DFT results

compound  symmetry  method  calculated energy band gap [eV]
AlP2O5N  Fmm2  DD-r²SCANH  9.79
cubic FeKRb2F6  -  r²SCAN  2.90